Formula & Case & Method & Remark & Thermodynamic threshold energy at 0 K [eV] \\
\hline
the gas-phase dissociative electron attachment e⁻ + GeF2Cl2 → GeF2Cl + Cl⁻ & - & B2GP-PLYP-D3(BJ)//ωB97X-D3(BJ) & not checked against measurements & 0.40 \\
gas-phase dissociative ionization e⁻ + MoCp(CO)2(NO) → Mo(CO)2(NO) + Cp⁺ + 2 e⁻ & - & PBE0-D3(BJ)//ωB97X-D3(BJ) & not checked against measurements; the double hybrid and the other functionals disagree & 13.18 \\
gas-phase ion-pair dissociation e⁻ + GeF2Cl2 → GeFCl2⁺ + F⁻ + e⁻ & - & r2SCAN-D4//ωB97X-D3(BJ) & not checked against measurements & 10.77 \\
the gas-phase dissociative electron attachment e⁻ + Pd(OAc)2 → Pd(OAc)⁻ (rearranged) + OAc & - & B2GP-PLYP-D3(BJ)//ωB97X-D3(BJ) & not checked against measurements & 1.88 \\
gas-phase ion-pair formation e⁻ + Rh(cod) → Rh⁻ + cod⁺ + e⁻ & cod: 1,5-cyclooctadiene & PBE0-D3(BJ)//ωB97X-D3(BJ) & not checked against measurements; an atom's spin-orbit lowering may be too small & 10.25 \\
gas-phase dissociative ionization e⁻ + Ir(MeCp)(cod) → Ir(MeCp) + cod⁺ + 2 e⁻ & cod: 1,5-cyclooctadiene & r2SCAN-D4//ωB97X-D3(BJ) & not checked against measurements & 13.53 \\
gas-phase dissociative ionization e⁻ + GeHMe2 → GeMe2⁺ + H + 2 e⁻ & - & r2SCAN-D4//ωB97X-D3(BJ) & not checked against measurements & 10.15 \\
gas-phase DEA reaction TeHI + e⁻ → TeH + I⁻ & - & r2SCAN-D4//ωB97X-D3(BJ) & not checked against measurements & -1.42 \\
gas-phase dissociative electron attachment e⁻ + ZnMeEt → ZnEt + CH3⁻ & - & PBE0-D3(BJ)//ωB97X-D3(BJ) & not checked against measurements & 3.04 \\
gas-phase dissociative ionization e⁻ + HfCpMe3 → HfMe3⁺ + Cp + 2 e⁻ & - & PBE0-D3(BJ)//ωB97X-D3(BJ) & not checked against measurements & 10.75 \\
the gas-phase dissociative electron attachment e⁻ + SH(NMe2) → SH + NMe2⁻ & - & B2GP-PLYP-D3(BJ)//ωB97X-D3(BJ) & not checked against measurements & 1.99 \\
the gas-phase dissociative electron attachment e⁻ + BH2(vinyl) → BH2 + C2H3⁻ & - & r2SCAN-D4//ωB97X-D3(BJ) & not checked against measurements & 4.23 \\
electron-induced cleavage of a free W(OH)4 molecule into neutral W(OH)3, the OH⁺ fragment ion and 2 outgoing electrons & - & B2GP-PLYP-D3(BJ)//ωB97X-D3(BJ) & not checked against measurements; a ground state's spin is unsure & 17.43 \\
gas-phase dissociative ionization e⁻ + pyrrole → C4H4N (SMILES C1=C[N]C=C1) + H⁺ + 2 e⁻ & - & PBE0-D3(BJ)//ωB97X-D3(BJ) & - & 17.62 \\
gas-phase DEA pathway from Sr(O2CH)2 to the fragment anion O2CH⁻ and its neutral counterpart Sr(O2CH) & - & ωB97M-V//ωB97X-D3(BJ) & not checked against measurements & 2.24 \\
the gas-phase dissociative ionization e⁻ + Ga(vinyl)2 → Ga(vinyl)⁺ + C2H3 + 2 e⁻ & - & PBE0-D3(BJ)//ωB97X-D3(BJ) & not checked against measurements & 9.55 \\